niobium nitride (NbN) (Fm-3m, No. 225), under a constant hydrostatic pressure of 8 GPa, in shear on (110) along [1-10], other stresses relaxed, stress and strain counted from the hydrostatic state by DFT-r2SCAN (remark: in r2SCAN the structure is unstable, or nearly so, even before it's strained) → shortest Nb-N distance (among the unstrained crystal's neighbours, at the highest stress) 2.08 Å, longest Nb-N distance (among the unstrained crystal's neighbours, at the highest stress) 2.44 Å